Compound  Symmetry  Case  Method  Computed direct band gap [eV]  50th-percentile optical transition energy [eV]
InAl4As4Sb  I-4m2  at 2 GPa  hybrid DFT (HSE06)  1.683  4.869